First-principles data

Compound, Theory, Remark, Binding energy of the free neutral atom to the sheet (positive if bound) [eV]
Pd adsorbed on free-standing single-layer 2H-WSe₂, rev-vdW-DF2, not checked against measurements, 1.97
freestanding 1T-SnS₂ monolayer with one H adatom, HSE06, not checked against measurements, 1.34
O adsorbed on free-standing single-layer 2H-MoTe₂, HSE06, the same atoms are lower as another defect; not checked against measurements, 2.38
freestanding 1T-HfS₂ monolayer with one In adatom, HSE06, depends on the cell's size; not checked against measurements, 1.85
Ti interstitial within a freestanding 2H-MoS₂ monolayer, r2SCAN+rVV10, the same atoms are lower as another defect; not checked against measurements, 1.49
H adatom on free-standing monolayer GeSe (puckered), r2SCAN+rVV10, not checked against measurements, 1.33
single gold atom adsorbed on a suspended InSe monolayer, r2SCAN+rVV10, not checked against measurements, 1.46
Cl adsorbed on free-standing single-layer 2H-MoSe₂, HSE06, not checked against measurements, 0.71
interstitial Si inside the layer of free-standing monolayer MoSi₂N₄, rev-vdW-DF2, the same atoms are lower as another defect; not checked against measurements, -2.86
W adsorbed on free-standing single-layer 2H-WTe₂, HSE06, the same atoms are lower as another defect; not checked against measurements, 0.84
single O atom adsorbed on free-standing pentagonal PdSe₂ monolayer, HSE06, not checked against measurements, 2.77
Sn adsorbed on free-standing single-layer 2H-WS₂, HSE06, not checked against measurements, 0.61